Calculations on LiRu2W (Fm-3m, #225) with HSE06 hybrid DFT yield a DOS within ~0.2 eV of EF of 0.574 states/eV per atom and a mean Fermi speed of 4.849 10⁵ m/s.
Calculations on SrAs2Se2S2 (P1, #1) with DFT (PBEsol) yield an effective mass of electrons of 0.27 m_0.
With PET-OMAD-S (machine-learned potential), we obtain for Ga2Hf5C3 (R-3m, #166) an E_f of -0.86 eV atom⁻¹.
Calculations on V2ZrN3 (R32, #155) with MACE-MPA-0 (machine-learned potential) yield a volume of 9.8 Å³/atom.
With DD-r²SCANH, we obtain for AlCa3O4F (I4/mcm, #140) a calculated minimum direct energy gap of 8.659 eV.
Calculations on Ga4TeSe2S (Pm) with rev-vdW-DF2 (remark: doubtful: it includes the strain energy of another functional's geometry) yield an E_f of -0.52 eV atom⁻¹.
With SCAN, we obtain for Al2Cu3Y (Cmmm, #65) (remark: doubtful: it includes the strain energy of another functional's geometry) an E_f of -0.51 eV atom⁻¹.
With r2SCAN meta-GGA, we obtain for IrRh (R-3m) a volume of 14.0 Å³/atom.
With BEEF-vdW, we obtain for ScAgS2 (P-4m2, #115) an E_f of -1.19 eV atom⁻¹.
With PET-OMat-S (machine-learned potential), we obtain for IrW2Ti (P4_2/mmc, #131) an incompressibility of 260 GPa.
With HSE06 hybrid DFT, we obtain for orthorhombic lanthanum indate (Pnma, #62) (-2.25% [100] uniaxial strain, lateral dimensions fixed) a calculated minimum direct energy gap of 4.511 eV, a strain energy of 5.751 meV/atom and a uniaxial stress (tension positive) of -5.928 GPa.
Calculations on anti-K2NiF4-type Bi2Ca4O (+3% [100]/[001] shear strain) with DFT (PBEsol) (remark: doubtful) yield a static dielectric constant of 33.6.
Calculations on GaIn2Te2Se (P-3m1, #164) (+1.5% (11-20) biaxial strain) with DFT (PBEsol) (remark: doubtful) yield a DOS within ~0.2 eV of EF of 0.413 states/eV per atom.
With PET-OMat-S (machine-learned potential), we obtain for TaZr2Ge6 (C222) (remark: without LO-TO splitting) a maximum zone-center phonon frequency (no LO-TO splitting) of 247 cm-1.
Calculations on AlAuZr (F-43m, #216) with r2SCAN meta-GGA yield a lattice parameter a of 6.290 Å, a ρ_calc of 8.412 g/cm3 and a mean nearest-neighbor separation of 2.724 Å.
With PET-OMat-S (machine-learned potential), we obtain for full-Heusler Co2MnGe ((001) biaxial strain, ε∥ = -4.5%, ε⊥ = 0) a strain energy of 71.35 meV/atom and a mean biaxial stress (tension positive) of -23.54 GPa.